According to DFT (r2SCAN), BaCaPd (P21/c) has a width of the hyperbolic energy window of 0.00 eV, a C* value in CIELAB colour space of 10, a L* of 75, a CIE a* of 3, a color coordinate b* of 10 and a minimum plasma frequency over polarization directions of 1.81 eV.
According to DFT (r2SCAN), orthorhombic La₃SbSe₂ (Immm) has a width of the hyperbolic energy window of 0.00 eV, a C* value in CIELAB colour space of 1, a L* of 56, a CIE a* of -1, a color coordinate b* of 0.0 and a minimum plasma frequency over polarization directions of 4.16 eV.
At the DFT (r2SCAN) level, orthorhombic TaRhP (Pnma) shows a width of the hyperbolic energy window of 0.00 eV, a C* value in CIELAB colour space of 2, a L* of 76.6, a CIE a* of 1, a color coordinate b* of 2 and a minimum plasma frequency over polarization directions of 3.08 eV.
According to DFT (r2SCAN), tetragonal Co₂Si₃ (P4̄c2) has a width of the hyperbolic energy window of 0.00 eV, a C* value in CIELAB colour space of 5, a L* of 73, a CIE a* of 0.00, a color coordinate b* of 5 and a minimum plasma frequency over polarization directions of 2.85 eV.
At the DFT (r2SCAN) level, orthorhombic BiSc₃Te₂ (Immm) shows a width of the hyperbolic energy window of 0.00 eV, a C* value in CIELAB colour space of 6, a L* of 62.6, a CIE a* of 1, a color coordinate b* of -6 and a minimum plasma frequency over polarization directions of 3.90 eV.
According to r²SCAN+rVV10, Cu5Sn2Te7 (C2) has a width of the hyperbolic energy window of 0.00 eV, a C* value in CIELAB colour space of 4, a L* of 60.5, a CIE a* of 1, a color coordinate b* of -4 and a minimum plasma frequency over polarization directions of 2.10 eV.
At the r²SCAN+rVV10 level, rhombohedral RbSn₂Sb₂ (R3̄m) shows a width of the hyperbolic energy window of 0.01 eV, a C* value in CIELAB colour space of 10, a L* of 70, a CIE a* of 4, a color coordinate b* of -9 and a minimum plasma frequency over polarization directions of 1.40 eV.
According to DFT (r2SCAN), tetragonal Hf₄Se (I4̄2d) has a width of the hyperbolic energy window of 0.00 eV, a C* value in CIELAB colour space of 3, a L* of 78, a CIE a* of 0.00, a color coordinate b* of 3 and a flat-surface solar absorptance of 45 %.
At the r²SCAN+rVV10 level, rhombohedral Na₁₂LiIn₆ (R3̄) shows a width of the hyperbolic energy window of 0.00 eV, a C* value in CIELAB colour space of 0.0, a L* of 83, a CIE a* of 0.00, a color coordinate b* of 0.0 and a minimum plasma frequency over polarization directions of 2.14 eV.
According to DFT (r2SCAN), tetragonal WSi (P4/nmm) has a width of the hyperbolic energy window of 0.00 eV, a C* value in CIELAB colour space of 2, a L* of 78, a CIE a* of -1, a color coordinate b* of 2 and a minimum plasma frequency over polarization directions of 3.40 eV.
At the DFT (r2SCAN) level, tetragonal Fe₃Co₇ (P4/mmm) shows a width of the hyperbolic energy window of 0.00 eV, a C* value in CIELAB colour space of 4, a L* of 76, a CIE a* of 2, a color coordinate b* of -3 and a minimum plasma frequency over polarization directions of 6.72 eV.
According to DFT (r2SCAN), Sc5Bi4Te (I4/m) has a width of the hyperbolic energy window of 0.00 eV, a C* value in CIELAB colour space of 1, a L* of 72, a CIE a* of 0.00, a color coordinate b* of -1 and a minimum plasma frequency over polarization directions of 3.05 eV.